Hf_Ta in a-Ta50C25N25 (average over sites) was studied in r2SCAN (remark: not checked against measurements; a learned potential made the glass), where its ΔE_sub, reference: bulk Hf, bulk Ta equals -0.60 eV.